Calculated properties

Formula	Space group	Theory	Conduction-band effective mass [m₀]
Mg2AlBiO6	R3	r2SCAN meta-GGA	0.44